1. Mn2Co4GeSb (R-3m): DFT-LDA net magnetic moment μ 1.29 μB/atom